two-atom system of uncharged Na and Mn in free space, most stable electronic state found within the spin-unrestricted approach by scalar-relativistic r2SCAN → S² expectation value at an internuclear distance of 0.45 Å 2.07, S² expectation value at an internuclear distance of 0.5 Å 2.08, S² expectation value at an internuclear distance of 0.6 Å 2.05, S² expectation value at an internuclear distance of 0.7 Å 2.01, S² expectation value at an internuclear distance of 0.8 Å 2.01, S² expectation value at an internuclear distance of 0.9 Å 2.02
two-atom system of uncharged Os and Pt in free space, most stable electronic state found within the spin-unrestricted approach by scalar-relativistic r2SCAN → S² expectation value at an internuclear distance of 1 Å 6.01, S² expectation value at an internuclear distance of 1.1 Å 2.01, S² expectation value at an internuclear distance of 1.2 Å 2.01, S² expectation value at an internuclear distance of 1.3 Å 0.00, S² expectation value at an internuclear distance of 1.4 Å 0.00, S² expectation value at an internuclear distance of 1.5 Å 0.00
an isolated pair of neutral Ti and Rb atoms, lowest electronic state found, spin-unrestricted by scalar-relativistic r2SCAN → S² expectation value at an internuclear distance of 0.6 Å 0.77, S² expectation value at an internuclear distance of 0.7 Å 3.76, S² expectation value at an internuclear distance of 0.8 Å 3.76, S² expectation value at an internuclear distance of 0.9 Å 3.76, S² expectation value at an internuclear distance of 1 Å 3.77, S² expectation value at an internuclear distance of 1.1 Å 8.76
two-atom system of uncharged He and As in free space, most stable electronic state found within the spin-unrestricted approach by scalar-relativistic r2SCAN → S² expectation value at an internuclear distance of 0.3 Å 0.76, S² expectation value at an internuclear distance of 0.35 Å 0.76, S² expectation value at an internuclear distance of 0.4 Å 0.76, S² expectation value at an internuclear distance of 0.45 Å 0.76, S² expectation value at an internuclear distance of 0.5 Å 0.76, S² expectation value at an internuclear distance of 0.6 Å 0.76
two-atom system of uncharged Sb and I in free space, most stable electronic state found within the spin-unrestricted approach by scalar-relativistic r2SCAN → S² expectation value at an internuclear distance of 0.35 Å 2.01, S² expectation value at an internuclear distance of 0.4 Å 2.00, S² expectation value at an internuclear distance of 0.45 Å 2.01, S² expectation value at an internuclear distance of 0.5 Å 2.01, S² expectation value at an internuclear distance of 0.6 Å 2.15, S² expectation value at an internuclear distance of 0.7 Å 6.01
an isolated pair of neutral Fe and Tc atoms, lowest electronic state found, spin-unrestricted by scalar-relativistic r2SCAN → S² expectation value at an internuclear distance of 0.6 Å 4.06, S² expectation value at an internuclear distance of 0.7 Å 3.79, S² expectation value at an internuclear distance of 0.8 Å 3.82, S² expectation value at an internuclear distance of 0.9 Å 3.78, S² expectation value at an internuclear distance of 1 Å 3.77, S² expectation value at an internuclear distance of 1.1 Å 3.82
two-atom system of uncharged C and Kr in free space, most stable electronic state found within the spin-unrestricted approach by scalar-relativistic r2SCAN → S² expectation value at an internuclear distance of 0.125 Å 2.01, S² expectation value at an internuclear distance of 0.15 Å 2.00, S² expectation value at an internuclear distance of 0.2 Å 0.00, S² expectation value at an internuclear distance of 0.25 Å 0.00, S² expectation value at an internuclear distance of 0.3 Å 2.00, S² expectation value at an internuclear distance of 0.35 Å 6.00
two-atom system of uncharged B and Ge in free space, most stable electronic state found within the spin-unrestricted approach by scalar-relativistic r2SCAN → S² expectation value at an internuclear distance of 1.4 Å 0.95, S² expectation value at an internuclear distance of 1.5 Å 0.97, S² expectation value at an internuclear distance of 1.6 Å 3.75
two-atom system of uncharged Rb and Sb in free space, most stable electronic state found within the spin-unrestricted approach by scalar-relativistic r2SCAN → S² expectation value at an internuclear distance of 0.3 Å 6.04, S² expectation value at an internuclear distance of 0.35 Å 6.02, S² expectation value at an internuclear distance of 0.4 Å 2.00, S² expectation value at an internuclear distance of 0.45 Å 6.01, S² expectation value at an internuclear distance of 0.5 Å 6.01, S² expectation value at an internuclear distance of 0.6 Å 6.01
isolated Au⁰–Au⁰ atom pair, most stable electronic state found within the spin-unrestricted approach by scalar-relativistic r2SCAN → S² expectation value at an internuclear distance of 1.6 Å 0.00, S² expectation value at an internuclear distance of 1.8 Å 0.00, S² expectation value at an internuclear distance of 2 Å 0.00, S² expectation value at an internuclear distance of 2.2 Å 0.00, S² expectation value at an internuclear distance of 2.4 Å 0.00
two-atom system of uncharged P and W in free space, most stable electronic state found within the spin-unrestricted approach by scalar-relativistic r2SCAN → S² expectation value at an internuclear distance of 2 Å 3.88
two-atom system of uncharged C and I in free space, most stable electronic state found within the spin-unrestricted approach by scalar-relativistic r2SCAN → S² expectation value at an internuclear distance of 1.1 Å 0.76, S² expectation value at an internuclear distance of 1.2 Å 0.76, S² expectation value at an internuclear distance of 1.3 Å 0.76, S² expectation value at an internuclear distance of 1.4 Å 0.76, S² expectation value at an internuclear distance of 1.5 Å 0.76, S² expectation value at an internuclear distance of 1.6 Å 0.76
two-atom system of uncharged V and Ge in free space, most stable electronic state found within the spin-unrestricted approach by scalar-relativistic r2SCAN → S² expectation value at an internuclear distance of 2 Å 4.37, S² expectation value at an internuclear distance of 2.2 Å 4.38
an isolated pair of neutral Zn and Pd atoms, lowest electronic state found, spin-unrestricted by scalar-relativistic r2SCAN → S² expectation value at an internuclear distance of 0.7 Å 0.00, S² expectation value at an internuclear distance of 0.8 Å 0.00, S² expectation value at an internuclear distance of 0.9 Å 0.00, S² expectation value at an internuclear distance of 1 Å 0.00, S² expectation value at an internuclear distance of 1.1 Å 0.00, S² expectation value at an internuclear distance of 1.2 Å 0.00
two-atom system of uncharged Na and S in free space, most stable electronic state found within the spin-unrestricted approach by scalar-relativistic r2SCAN → S² expectation value at an internuclear distance of 0.4 Å 3.75, S² expectation value at an internuclear distance of 0.45 Å 0.76, S² expectation value at an internuclear distance of 0.5 Å 0.77, S² expectation value at an internuclear distance of 0.6 Å 0.76, S² expectation value at an internuclear distance of 0.7 Å 0.76, S² expectation value at an internuclear distance of 0.8 Å 0.76
two-atom system of uncharged Ti and Ni in free space, most stable electronic state found within the spin-unrestricted approach by scalar-relativistic r2SCAN → S² expectation value at an internuclear distance of 1.1 Å 2.03, S² expectation value at an internuclear distance of 1.2 Å 2.02, S² expectation value at an internuclear distance of 1.3 Å 2.01, S² expectation value at an internuclear distance of 1.4 Å 2.01, S² expectation value at an internuclear distance of 1.5 Å 2.01, S² expectation value at an internuclear distance of 1.6 Å 2.02